Calculated properties

Within DFT (r2SCAN), Sc4Pt2Zn3 [P-3m1] is found to have a Sc 3d electron count per atom (filled states) of 2.0, a barycentre of the filled part of the Sc 3d band referenced to the Fermi energy of -2.15 eV, a Pt 5d electron count per atom (filled states) of 9.0, a barycentre of the filled part of the Pt 5d band referenced to the Fermi energy of -3.90 eV, a Zn 3d electron count per atom (filled states) of 9.9 and a barycentre of the filled part of the Zn 3d band referenced to the Fermi energy of -7.37 eV.

Within DFT (r2SCAN), tetragonal VPd15In4 [P4/mmm] is found to have a V 3d electron count per atom (filled states) of 3.6, a barycentre of the filled part of the V 3d band referenced to the Fermi energy of -2.16 eV, a Pd 4d electron count per atom (filled states) of 9.3, a barycentre of the filled part of the Pd 4d band referenced to the Fermi energy of -2.62 eV, an In 5s electron count per atom (filled states) of 1.1 and a barycentre of the filled part of the In 5s band referenced to the Fermi energy of -5.92 eV.

orthorhombic C9H5F3Hg [P2_12_12_1] was studied in r²SCAN+rVV10, where its Hg 5d electron count per atom (filled states) equals 9.8, its barycentre of the filled part of the Hg 5d band referenced to the valence band edge Ev equals -5.50 eV, its C 2p electron count per atom (filled states) equals 2.7, its barycentre of the filled part of the C 2p band referenced to the valence band edge Ev equals -3.66 eV, its H 1s electron count per atom (filled states) equals 0.7 and its barycentre of the filled part of the H 1s band referenced to the valence band edge Ev equals -4.95 eV.

ScHfBi [I4/mmm] was studied in DFT (r2SCAN), where its Sc 3d electron count per atom (filled states) equals 1.9, its barycentre of the filled part of the Sc 3d band referenced to the Fermi energy equals -1.63 eV, its Hf 5d electron count per atom (filled states) equals 3.2, its barycentre of the filled part of the Hf 5d band referenced to the Fermi energy equals -1.59 eV, its Bi 6s electron count per atom (filled states) equals 1.6 and its barycentre of the filled part of the Bi 6s band referenced to the Fermi energy equals -11.79 eV.

cubic Rb2AcNpO6 [Fm-3m] was studied in DFT (r2SCAN), where its Np 6d electron count per atom (filled states) equals 1.8, its barycentre of the filled part of the Np 6d band referenced to the valence band edge Ev equals -2.99 eV, its Np 5f electron count per atom (filled states) equals 3.5, its barycentre of the filled part of the Np 5f band referenced to the valence band edge Ev equals -1.99 eV, its O 2p electron count per atom (filled states) equals 4.6 and its barycentre of the filled part of the O 2p band referenced to the valence band edge Ev equals -1.80 eV.

orthorhombic LaRuSn2 [Cmcm] was studied in DFT (r2SCAN), where its La 5d electron count per atom (filled states) equals 2.2, its barycentre of the filled part of the La 5d band referenced to the Fermi energy equals -2.35 eV, its La 4f electron count per atom (filled states) equals 0.2, its barycentre of the filled part of the La 4f band referenced to the Fermi energy equals -1.53 eV, its Ru 4d electron count per atom (filled states) equals 7.5 and its barycentre of the filled part of the Ru 4d band referenced to the Fermi energy equals -1.81 eV.

Within DFT (r2SCAN), trigonal InZrTaO6 [P-31c] is found to have a Ta 5d electron count per atom (filled states) of 2.3, a barycentre of the filled part of the Ta 5d band referenced to the valence band edge Ev of -3.45 eV, an O 2p electron count per atom (filled states) of 4.9 and a barycentre of the filled part of the O 2p band referenced to the valence band edge Ev of -2.10 eV.

Within DFT (r2SCAN), triclinic Rb2(O2)F6 [P1] is found to have a Rb 4p electron count per atom (filled states) of 6.0, a barycentre of the filled part of the Rb 4p band referenced to the valence band edge Ev of -7.18 eV, an O 2p electron count per atom (filled states) of 3.4, a barycentre of the filled part of the O 2p band referenced to the valence band edge Ev of -6.82 eV, a F 2p electron count per atom (filled states) of 5.4 and a barycentre of the filled part of the F 2p band referenced to the valence band edge Ev of -1.72 eV.

Within DFT (r2SCAN), tetragonal La12InSn3 [P4/mmm] is found to have a La 5d electron count per atom (filled states) of 2.3, a barycentre of the filled part of the La 5d band referenced to the Fermi energy of -1.18 eV, a La 4f electron count per atom (filled states) of 0.1, a barycentre of the filled part of the La 4f band referenced to the Fermi energy of -0.86 eV, an In 5s electron count per atom (filled states) of 1.2 and a barycentre of the filled part of the In 5s band referenced to the Fermi energy of -5.19 eV.

orthorhombic Cs4AgBr3 [Cmmm] was studied in r²SCAN+rVV10, where its Cs 5p electron count per atom (filled states) equals 6.0, its barycentre of the filled part of the Cs 5p band referenced to the valence band edge Ev equals -8.65 eV, its Ag 4d electron count per atom (filled states) equals 10, its barycentre of the filled part of the Ag 4d band referenced to the valence band edge Ev equals -2.87 eV, its Br 4p electron count per atom (filled states) equals 5.8 and its barycentre of the filled part of the Br 4p band referenced to the valence band edge Ev equals -2.64 eV.

Within DFT (r2SCAN), hexagonal Sc3CoIn3Ge2 [P-62m] is found to have a Sc 3d electron count per atom (filled states) of 1.9, a barycentre of the filled part of the Sc 3d band referenced to the Fermi energy of -2.13 eV, a Co 3d electron count per atom (filled states) of 8.0, a barycentre of the filled part of the Co 3d band referenced to the Fermi energy of -1.77 eV, an In 5s electron count per atom (filled states) of 1.1 and a barycentre of the filled part of the In 5s band referenced to the Fermi energy of -6.66 eV.

Within DFT (r2SCAN), trigonal Hf3TiC2As2 [P3m1] is found to have a Hf 5d electron count per atom (filled states) of 2.9, a Ti 3d electron count per atom (filled states) of 2.8, a barycentre of the filled part of the Ti 3d band referenced to the Fermi energy of -2.43 eV, a C 2p electron count per atom (filled states) of 3.4, a barycentre of the filled part of the C 2p band referenced to the Fermi energy of -3.37 eV and an As 4s electron count per atom (filled states) of 1.5.

Within DFT (r2SCAN), cubic Ra2BiScO6 [Fm-3m] is found to have a Bi 6s electron count per atom (filled states) of 0.9, a barycentre of the filled part of the Bi 6s band referenced to the valence band edge Ev of -8.50 eV, a Bi 6p electron count per atom (filled states) of 1.1, a barycentre of the filled part of the Bi 6p band referenced to the valence band edge Ev of -3.73 eV, a Sc 3d electron count per atom (filled states) of 1.3 and a barycentre of the filled part of the Sc 3d band referenced to the valence band edge Ev of -2.17 eV.

Within r²SCAN+rVV10, Na5BaBr7 [Cmcm] is found to have a Ba 5p electron count per atom (filled states) of 6.0, a barycentre of the filled part of the Ba 5p band referenced to the valence band edge Ev of -11.09 eV, a Br 4p electron count per atom (filled states) of 5.8 and a barycentre of the filled part of the Br 4p band referenced to the valence band edge Ev of -0.99 eV.

Within r²SCAN+U+rVV10, Rb3Ag2NiCl9 [P-3m1] is found to have a Cl 3p electron count per atom (filled states) of 5.6 and a barycentre of the filled part of the Cl 3p band referenced to the Fermi energy of -2.34 eV.

C6H10O5 [P21] was studied in r²SCAN+rVV10, where its C 2p electron count per atom (filled states) equals 2.6, its barycentre of the filled part of the C 2p band referenced to the valence band edge Ev equals -5.06 eV, its H 1s electron count per atom (filled states) equals 0.6, its barycentre of the filled part of the H 1s band referenced to the valence band edge Ev equals -5.32 eV, its O 2p electron count per atom (filled states) equals 4.7 and its barycentre of the filled part of the O 2p band referenced to the valence band edge Ev equals -3.58 eV.

Within r²SCAN+rVV10, monoclinic C4H6N6O [Cc] is found to have a C 2p electron count per atom (filled states) of 2.4, a barycentre of the filled part of the C 2p band referenced to the valence band edge Ev of -5.43 eV, a H 1s electron count per atom (filled states) of 0.6, a barycentre of the filled part of the H 1s band referenced to the valence band edge Ev of -6.86 eV, an O 2p electron count per atom (filled states) of 5.0 and a barycentre of the filled part of the O 2p band referenced to the valence band edge Ev of -3.38 eV.

Within DFT (r2SCAN), CsRb2Al3F12 [R-3m] is found to have a F 2p electron count per atom (filled states) of 5.7 and a barycentre of the filled part of the F 2p band referenced to the valence band edge Ev of -1.91 eV.

Within DFT (r2SCAN), CaLuAl3O7 [P21] is found to have a Lu 5d electron count per atom (filled states) of 1.1, a barycentre of the filled part of the Lu 5d band referenced to the valence band edge Ev of -2.32 eV, a Lu 4f electron count per atom (filled states) of 14, a barycentre of the filled part of the Lu 4f band referenced to the valence band edge Ev of -1.81 eV, an Al 3p electron count per atom (filled states) of 0.7 and a barycentre of the filled part of the Al 3p band referenced to the valence band edge Ev of -3.05 eV.

orthorhombic SrIr2Al5 [Immm] was studied in DFT (r2SCAN), where its Ir 5d electron count per atom (filled states) equals 8.3, its barycentre of the filled part of the Ir 5d band referenced to the Fermi energy equals -3.21 eV, its Al 3p electron count per atom (filled states) equals 2.2 and its barycentre of the filled part of the Al 3p band referenced to the Fermi energy equals -3.42 eV.

triclinic FrCoF6 [P-1] was studied in r²SCAN+U, where its Co 3d electron count per atom (filled states) equals 6.5, its barycentre of the filled part of the Co 3d band referenced to the valence band edge Ev equals -4.80 eV, its F 2p electron count per atom (filled states) equals 5.5 and its barycentre of the filled part of the F 2p band referenced to the valence band edge Ev equals -1.81 eV.

Within r²SCAN+rVV10, orthorhombic SrCaZnSbAs [Cmc2_1] is found to have an As 4s electron count per atom (filled states) of 1.8, a barycentre of the filled part of the As 4s band referenced to the valence band edge Ev of -10.56 eV, an As 4p electron count per atom (filled states) of 4.8 and a barycentre of the filled part of the As 4p band referenced to the valence band edge Ev of -2.22 eV.

Within DFT (r2SCAN), monoclinic EuIn4 [C2/m] is found to have a Eu 5d electron count per atom (filled states) of 1.6, a barycentre of the filled part of the Eu 5d band referenced to the Fermi energy of -3.02 eV, a Eu 4f electron count per atom (filled states) of 6.9, a barycentre of the filled part of the Eu 4f band referenced to the Fermi energy of -0.54 eV, an In 5s electron count per atom (filled states) of 1.1 and a barycentre of the filled part of the In 5s band referenced to the Fermi energy of -5.79 eV.

triclinic C16H36Cu2F12N6O4P2 [P-1] was studied in r²SCAN+rVV10, where its N 2p electron count per atom (filled states) equals 3.8, its barycentre of the filled part of the N 2p band referenced to the valence band edge Ev equals -6.06 eV, its H 1s electron count per atom (filled states) equals 0.6, its barycentre of the filled part of the H 1s band referenced to the valence band edge Ev equals -6.05 eV, its Cu 3d electron count per atom (filled states) equals 9.3 and its barycentre of the filled part of the Cu 3d band referenced to the valence band edge Ev equals -2.24 eV.

Within DFT (r2SCAN), chopinite Mg3(PO4)2 [P21/c] is found to have a P 3p electron count per atom (filled states) of 1.0, a barycentre of the filled part of the P 3p band referenced to the valence band edge Ev of -4.90 eV, an O 2p electron count per atom (filled states) of 5.2 and a barycentre of the filled part of the O 2p band referenced to the valence band edge Ev of -2.61 eV.

Within r²SCAN+rVV10, triclinic C12H10Dy2O16 [P-1] is found to have a Dy 5d electron count per atom (filled states) of 1.2, a barycentre of the filled part of the Dy 5d band referenced to the valence band edge Ev of -4.20 eV, a H 1s electron count per atom (filled states) of 0.4, a barycentre of the filled part of the H 1s band referenced to the valence band edge Ev of -6.52 eV, a C 2p electron count per atom (filled states) of 2.3 and a barycentre of the filled part of the C 2p band referenced to the valence band edge Ev of -5.23 eV.

Within DFT (r2SCAN), monoclinic Y5Ge2O12 [C2/m] is found to have an Y 4d electron count per atom (filled states) of 1.1, a barycentre of the filled part of the Y 4d band referenced to the Fermi energy of -2.07 eV, a Ge 4s electron count per atom (filled states) of 0.6, a barycentre of the filled part of the Ge 4s band referenced to the Fermi energy of -7.00 eV, a Ge 4p electron count per atom (filled states) of 0.9 and a barycentre of the filled part of the Ge 4p band referenced to the Fermi energy of -4.12 eV.

tetragonal SrCu4Al2 [I4/mcm] was studied in DFT (r2SCAN), where its Cu 3d electron count per atom (filled states) equals 9.8, its barycentre of the filled part of the Cu 3d band referenced to the Fermi energy equals -3.33 eV, its Al 3p electron count per atom (filled states) equals 2.8 and its barycentre of the filled part of the Al 3p band referenced to the Fermi energy equals -2.80 eV.

Within DFT (r2SCAN), monoclinic SrReO4Cl [C2/m] is found to have a Re 5d electron count per atom (filled states) of 3.8, a barycentre of the filled part of the Re 5d band referenced to the valence band edge Ev of -5.89 eV, an O 2p electron count per atom (filled states) of 4.7, a barycentre of the filled part of the O 2p band referenced to the valence band edge Ev of -3.74 eV, a Cl 3p electron count per atom (filled states) of 5.8 and a barycentre of the filled part of the Cl 3p band referenced to the valence band edge Ev of -0.67 eV.

triclinic LaMnN2 [P1] was studied in DFT (r2SCAN), where its N 2p electron count per atom (filled states) equals 4.1 and its barycentre of the filled part of the N 2p band referenced to the valence band edge Ev equals -3.79 eV.

triclinic C12H12BiBr3N2 [P-1] was studied in r²SCAN+rVV10, where its Bi 6s electron count per atom (filled states) equals 2.0, its barycentre of the filled part of the Bi 6s band referenced to the valence band edge Ev equals -9.02 eV, its Bi 6p electron count per atom (filled states) equals 1.7, its barycentre of the filled part of the Bi 6p band referenced to the valence band edge Ev equals -2.91 eV, its Br 4p electron count per atom (filled states) equals 5.5 and its barycentre of the filled part of the Br 4p band referenced to the valence band edge Ev equals -1.25 eV.

Within DFT (r2SCAN), Sc5AsSe5 [C2/m] is found to have a Sc 3d electron count per atom (filled states) of 1.8, an As 4s electron count per atom (filled states) of 1.6, a barycentre of the filled part of the As 4s band referenced to the Fermi energy of -11.72 eV, an As 4p electron count per atom (filled states) of 4.1, a barycentre of the filled part of the As 4p band referenced to the Fermi energy of -3.52 eV and a Se 4p electron count per atom (filled states) of 4.8.